Computed values

Task: estimate the r2SCAN meta-GGA result for the (110) surface of SiO2 in Pm-3m.
Answer: surface energy 0.81 J/m2
Experimentally, SiO2 (amorphous) has a mean surface energy of 0.259 J/m² (296 K, surface enthalpy, dried precipitated silica gel, heat of solution calorimetry).

Task: estimate the r2SCAN meta-GGA result for the (100) surface of Ra2Zr6N9 in P2_1/c.
Answer: surface energy 0.29 J/m2

Task: estimate the DFT (PBEsol) result for the (010) surface of La2Au in Pnma.
Answer: surface energy 0.91 J/m2

Task: estimate the r2SCAN meta-GGA result for the (100) surface of Ru3OsGeSi3 in P2_1.
Answer: surface energy 1.97 J/m2

Task: estimate the r2SCAN meta-GGA result for the (010) surface of orthorhombic BaCeO3 in Pnma.
Answer: surface energy 0.91 J/m2

Task: estimate the r2SCAN meta-GGA result for the (110) surface of Ac3GaO in Pm-3m.
Answer: surface energy 0.74 J/m2

Task: estimate the r2SCAN meta-GGA result for the (10-14) surface of LuScN2 in R-3m.
Answer: surface energy 1.32 J/m2

Q: What does r2SCAN meta-GGA give for the (101) surface of Sc3V7C8 in I4/m?
A: The surface energy is 2.56 J/m2.

Task: estimate the r2SCAN+rVV10 result for the (100) surface of Cs2Sr2HfTi2O8F2 in Fmm2.
Answer: surface energy 0.18 J/m2

Task: estimate the r2SCAN meta-GGA result for the (010) surface of Ba3Y2MoO9 in Immm.
Answer: surface energy 0.95 J/m2

Task: estimate the r2SCAN meta-GGA result for the (11-2) surface of K3CaHP2O8 in C2/m (remark: may be polar).
Answer: surface energy 0.61 J/m2

Q: What does r2SCAN+rVV10 give for the (110) surface of Be4PoTe3 in I-42m?
A: The surface energy is 0.55 J/m2.

Q: What does r2SCAN meta-GGA give for the (20-1) surface of Sc15VRu8OsPt7 in Cm?
A: The surface energy is 2.07 J/m2.

Task: estimate the r2SCAN meta-GGA result for the (011) surface of KLiGdF5 in P21/c.
Answer: surface energy 0.48 J/m2

Task: estimate the r2SCAN meta-GGA result for the (010) surface of Ca3Lu2Ge5 in Cmcm.
Answer: surface energy 0.51 J/m2

Task: estimate the r2SCAN meta-GGA result for the (110) surface of Mg3Pt in Pm-3m.
Answer: surface energy 0.75 J/m2